HSE06 ΔSCF on r2SCAN+rVV10 geometries gives an F atom (bonded to B) of intact adsorbed BF3 on bare monoclinic HfO2(-111) (coverage 0.76 per nm²) (remark: not checked against measurements) a ΔBE(F 1s) vs. F bonded to B in BF₃(g) of -3.56 eV.
PBEsol ΔSCF on r2SCAN+rVV10 geometries gives an F atom (bonded to Ge of the surface; 0.7 Å above the adsorbate-free surface's top heavy atom) of reacted ClF3 (split into ClF (on H) and 2 × F (on Ge)) on H/Ge(100)-(2×1) (1 ML, one H per dimer atom) (0.78 nm⁻² coverage) (remark: not checked against measurements; other products may be lower) a ΔBE F 1s vs. gaseous ClF₃ reference averaged over 3 F atoms bonded to Cl of -4.11 eV.
r2SCAN ΔSCF on r2SCAN+rVV10 geometries predicts that an F atom (bonded to Al of the surface; accepting an H bond from O) of reacted HF (split into F (on Al) and H2O (with OH from the slab, with no bond to the surface)) on hydroxylated α-Al2O3(0001), with 5.1 terminal OH and 5.1 bridging OH per nm² (coverage 0.73 per nm²) (remark: not checked against measurements; other products may be lower) has a ΔBE(F 1s) vs. F bonded to H in HF(g) of -3.28 eV, a F 1s CLS in the initial-state approximation, relative to F bonded to H in isolated HF molecules of -0.77 eV and a final-state term of ΔBE(F 1s) vs. gas-phase HF (reference F bonded to H) of -2.51 eV.
HSE06 ΔSCF on r2SCAN+rVV10 geometries predicts that an F atom (in F2S, which has no bond to the surface; bonded to S; one of 2 alike) of reacted SF4 (split into F2S (with no bond to the surface) and 2 × F (on Si)) on Cl/Si(100)-(2×1) (1 ML, one Cl per dimer atom) (0.85 nm⁻² coverage) (remark: not checked against measurements; other products may be lower; less sure, as electrons probably drifted into a level that the hole pulls down) has a ΔBE F 1s vs. gaseous SF₄ reference averaged over 4 F atoms bonded to S of -1.95 eV.
HSE06 ΔSCF on r2SCAN+rVV10 geometries predicts that an F atom (bonded to Zr of the surface; accepting an H bond from O; one of 2 alike) of reacted ClF3 (split into ClF (on O) and 2 × F (on Zr)) on hydroxyl-covered monoclinic ZrO₂(-111) with a bridging OH density of 4.5 × 10¹⁴ cm⁻² (0.75 nm⁻² coverage) (remark: not checked against measurements; other products may be lower) has a ΔBE F 1s vs. gaseous ClF₃ reference averaged over 3 F atoms bonded to Cl of -4.58 eV.
r2SCAN ΔSCF on r2SCAN+rVV10 geometries predicts that an F atom (in F3Si; bonded to Si) of reacted SiF4 (split into F3Si (on Ta) and F (on Ta)) on clean Ta(110) surface (0.81 nm⁻² coverage) (remark: not checked against measurements; other products may be lower) has a BE(F 1s) + Φ(adsorbate-free surface) − BE(F 1s, F bonded to Si in SiF₄ gas) of -3.76 eV, a F 1s BE shift, initial-state part (adsorbate-free surface WF added, reference: F bonded to Si in gas-phase SiF₄) of -0.80 eV and an electronic relaxation part of the work-function-corrected fluorine 1s XPS shift vs. F attached to Si in SiF₄ vapour (Φ of the adsorbate-free surface added) of -2.96 eV.
PBEsol ΔSCF on r2SCAN geometries gives F on O's site next to Zr on Sc's site in cubic Sc2O3 (Ia-3) (charge -2, on the Sc site with 6 O at 2.08 to 2.16 Å, atom: F with 3 Sc at 2.15 to 2.28 Å, 1 Zr at 2.62 Å and 4 O at 2.68 to 2.77 Å, part of the defect) (remark: such values missed their lab check, which had only other elements) a F 1s core-level binding energy shift relative to substitutional F on the O site in charge state +1 of -1.28 eV.
PBEsol ΔSCF on r2SCAN+rVV10 geometries predicts that an F atom (bonded to C; one of 3 alike) of intact adsorbed CF3 on Ru(0001)-(2×2) with 0.25 ML of O in hcp sites (0.99 nm⁻² coverage) (remark: not checked against measurements) has a BE(F 1s) + Φ(adsorbate-free surface) − BE(F 1s, F bonded to H in HF gas) of -3.43 eV.
r2SCAN ΔSCF on r2SCAN+rVV10 geometries gives an F atom (in F4H3N2W; bonded to W) of the adsorbed product of the step O-WF5* + N2H4 → O-WF4(NHNH2)* + HF (earlier: WF6 binds at O-H and loses F as HF) on (101)-oriented α-cristobalite SiO₂ with a single-silanol surface concentration of 4.9 × 10¹⁴ cm⁻² (0.61 nm⁻² coverage) (remark: not checked against measurements; the product may have lower forms; less sure, as electrons probably drifted into a level that the hole pulls down) a ΔBE(F 1s) vs. F bonded to W in WF₆(g) of -2.20 eV and a final-state term of ΔBE(F 1s) vs. gas-phase WF₆ (reference F bonded to W) of -0.91 eV.